DFT results

| Formula | Space group | Case | Theory | Remark | E_f [eV per atom] | experimental value |
|---|---|---|---|---|---|---|
| GaAuS3 | Cc | - | PBEsol | - | -0.3 | - |
| HfTaTi2Ge4Si4 | C222 | - | PBE | doubtful: it includes the strain energy of another functional's geometry | -0.4 | - |
| Sc2F3Br3 | R3 | 2D slab, 1 layer | PET-MAD-S 1.6 (machine-learned potential) | doubtful: it includes the strain energy of another functional's geometry | -3.1 | - |
| Li4ZrTiSi2O10 | P4mm | - | revTPSS | doubtful: it includes the strain energy of another functional's geometry | -2.8 | - |
| In2GaAs3 | Imm2 | - | PBE | - | -0.3 | - |
| Cu2WS2Se2 | Fmm2 | - | PBE+D3(BJ) | - | -0.3 | - |
| Ta3CN2 | Amm2 | - | PET-OMAD-S (machine-learned potential) | - | -1.0 | - |
| CdHg2S3 | P3m1 | - | PBE | doubtful: it includes the strain energy of another functional's geometry | -0.3 | - |
| Hf2ZrTi3N6 | P2/m | - | rSCAN | doubtful: it includes the strain energy of another functional's geometry | -2.0 | - |
| alpha-Sr2VO4 | - | - | r2SCAN | doubtful: it includes the strain energy of another functional's geometry | -3.1 | - |
| LaAl4 | I4/mmm | - | MS2 | doubtful: it includes the strain energy of another functional's geometry | -0.4 | LaAl4 (phase not stated): formation enthalpy -42.2 kcal/mol (298 K) |
| Ni2GaAl2 | P3m1 | - | PBE | doubtful: it includes the strain energy of another functional's geometry | -0.5 | - |
| Sc3AlGa4S12 | R3 | - | PET-OMat-S (machine-learned potential) | - | -1.0 | - |
| Rh2Co7Ag3 | P3m1 | - | BLYP | doubtful: it includes the strain energy of another functional's geometry | 0.3 | - |
| Hf3Ti5N4 | Amm2 | - | r2SCAN | doubtful: it includes the strain energy of another functional's geometry | -1.4 | - |
| MgGeAs2 | I-42d | - | PBE | - | -0.3 | - |